DFT results

We ran rev-vdW-DF2 on Cl in place of one Ru atom in the top plane of the stepped Ru(10-15) surface (Cl relaxes off the site) (remark: this method missed its lab check on pure metals) and found that its substitution energy of Cl for Ru (Cl referenced to gas-phase HCl minus ½ H2, Ru to solid Ru) is -1.29 eV and its segregation energy relative to the equivalent site 3.9 Å below the surface (negative if this site is favored) is -5.47 eV.
We ran rev-vdW-DF2 on the reaction SiHN(CH3)2* → N(CH3)2* + SiH* on Si-terminated TiSi(210) (axes b < c < a) and found that its r(N···Si) of the scissile bond in the transition structure is 2.92 Å, its transition-state imaginary-mode wavenumber with immobile slab atoms, sign dropped is 102 cm-1, its q_ads(TS), net Bader charge is -0.70 e and its E_ZPE(TS) − E_ZPE(IS) is -0.07 eV.
When Mo on Zr's site in monoclinic ZrO2 (space group P21/c) (net spin 0 μB at charge +2 and 1 μB at charge +1) is calculated with r2SCAN meta-GGA (remark: such values missed their lab check), the lattice relaxation energy in charge state +2, starting from the relaxed structure of charge state +1 is 0.79 eV, the Huang–Rhys S of the final charge state +2 after a vertical transition at the geometry of charge state +1 is 14, the effective vibrational energy ħΩ of the charge +2 state along the +2/+1 configuration coordinate is 48 meV, the lattice relaxation energy in charge state +1, starting from the relaxed structure of charge state +2 is 0.85 eV, the Huang–Rhys S of the final charge state +1 after a vertical transition at the geometry of charge state +2 is 15 and the effective vibrational energy ħΩ of the charge +1 state along the +2/+1 configuration coordinate is 48 meV.
We ran r2SCAN meta-GGA on O vacancy in amorphous In–Zn–O with a cation ratio In:Zn of 5:1 (174-atom sample no. 6) (remark: a learned potential made the glass; not checked against measurements) and found that its migration energy for long-range transport measured from the global-minimum site, charge state +2 is 1.24 eV.